First-principles data

adsorbate-free (111) surface of CoSi2 with Si/Co/Si as its top three atomic layers, surface Si atom (bonded to 3 Co and 3 Si, and to Cl of the adsorbate; 0.1 Å below the adsorbate-free surface's top heavy atom; one of 2 alike) beside reacted NbCl5 (split into Cl3Nb (on Co and Si) and 2 × Cl (on Si)), coverage 0.91 per nm² by r²SCAN ΔSCF on r²SCAN+rVV10 geometries (remark: its lab check passed, but had no case like this; other products may be lower) -> EB(Si 2p3/2) (EF = 0, calibrated to one experimental line) 99.73 eV, binding energy offset of the silicon 2p3/2 photoemission peak from the substrate's own peak 0.34 eV, initial-state component of the Si 2p3/2 binding energy shift with respect to the substrate line 0.33 eV, Si 2p3/2 core-level shift from the substrate line (final-state part only) 0.01 eV
bare monoclinic HfO2(001), Si atom (in C6H15O3Si; bonded to 3 O, and to O of the surface) of reacted Si(OEt)4 (split into C6H15O3Si (on Hf and O) and C2H5O (on Hf)), coverage 0.95 per nm² by HSE06 ΔSCF on r²SCAN+rVV10 geometries (remark: its lab check passed, but had no case like this; the surface is metastable, as it has a lower form; other products may be lower) -> Si 2p3/2 binding energy (referenced to the vacuum level of the adsorbate-free surface, calibrated to one measured line) 108.92 eV
Si0.5Ge0.5(100)-(2×1) with the dangling bond of every dimer atom saturated by one H, surface Si atom (bonded to H, Si and Ge, and to S of the adsorbate; 0.1 Å above the adsorbate-free surface's top heavy atom) beside adsorbed atomic S, coverage 0.82 per nm² by r²SCAN ΔSCF on r²SCAN+rVV10 geometries (remark: its lab check passed, but had no case like this; one random arrangement of the alloy; a bond of the surface opens) -> Si 2p3/2 binding energy (referenced to the vacuum level of the adsorbate-free surface, calibrated to one measured line) 104.66 eV, binding energy offset of the silicon 2p3/2 photoemission peak from the substrate's own peak 0.71 eV, initial-state component of the Si 2p3/2 binding energy shift with respect to the substrate line 0.25 eV, Si 2p3/2 core-level shift from the substrate line (final-state part only) 0.46 eV
bare Si(100), with buckled dimers (p(2×2)), Si atom (in Cl2Si; bonded to 2 Cl, and to 2 Si of the surface) of the adsorbed product of the step SiCl3* → SiCl2* + Cl* (earlier: Si2Cl6 dissociates at its bond to SiCl3; SiCl3 = trichlorosilyl), coverage 0.85 per nm² by HSE06 ΔSCF on r²SCAN+rVV10 geometries (remark: its lab check passed, but had no case like this; the product may have lower forms) -> Si 2p3/2 binding energy (referenced to the vacuum level of the adsorbate-free surface, calibrated to one measured line) 106.31 eV, binding energy offset of the silicon 2p3/2 photoemission peak from the substrate's own peak 2.02 eV
am-Ta2O5 with a surface OH concentration of 4.7 per nm², Si atom (bonded to N and 3 C) of intact adsorbed SiMe3(NMe2), coverage 0.79 per nm² by PBEsol ΔSCF on r²SCAN+rVV10 geometries (remark: its lab check passed, but had no case like this; one small patch, and a learned potential made the glass; the surface is metastable, as it has a lower form; at best metastable, as a reacted form is lower) -> Si 2p3/2 binding energy (referenced to the vacuum level of the adsorbate-free surface, calibrated to one measured line) 105.19 eV
pristine W(110), Si atom (bonded to H, and to 3 W of the surface) of intact adsorbed Si2H6, coverage 0.88 per nm² by RPBE ΔSCF on r²SCAN+rVV10 geometries (remark: its lab check passed, but had no case like this; partly dissociated, with a bond stretched by over 18%; at best metastable, as a reacted form is lower) -> EB(Si 2p3/2) (EF = 0, calibrated to one experimental line) 99.99 eV
bare (0001)-oriented β-Si3N4 surface, surface Si atom (bonded to 3 N, and to Cl of the adsorbate; 0.3 Å below the adsorbate-free surface's top heavy atom) beside the adsorbed product of the step SiCl3* → SiCl2* + Cl* (earlier: Si2Cl6 dissociates at its bond to SiCl3; SiCl3 = trichlorosilyl), coverage 0.67 per nm² by HSE06 ΔSCF on r²SCAN+rVV10 geometries (remark: its lab check passed, but had no case like this; the surface is metastable, as it has a lower form; the product may have lower forms) -> Si 2p3/2 binding energy (referenced to the vacuum level of the adsorbate-free surface, calibrated to one measured line) 107.24 eV, binding energy offset of the silicon 2p3/2 photoemission peak from the substrate's own peak 0.43 eV
pristine (0001) facet of hexagonal-phase La2O3, Si atom (in C3H9Si; bonded to 3 C, and to O of the surface) of reacted SiMe3Cl (split into C3H9Si (on O) and Cl (on La)), coverage 0.83 per nm² by HSE06 ΔSCF on r²SCAN+rVV10 geometries (remark: its lab check passed, but had no case like this; other products may be lower; a little less sure, as it converged slowly) -> Si 2p3/2 binding energy (referenced to the vacuum level of the adsorbate-free surface, calibrated to one measured line) 105.56 eV